α-cristobalite SiO2(101) with 4.9 single silanols per nm², band of the bend of OH bonded to Si (mixed with the Si-O stretch of OH bonded to Si; motion of the slab's own bonds; the higher in wavenumber of 2 such; one mode per cell) at the reacting site after the step Mo(CO)6 → Mo(CO)5* + CO, 1.6 nm² cell; PBEsol (remark: such values missed their lab check in r2SCAN+rVV10; the product may have lower forms); harmonic wavenumber: 982 cm-1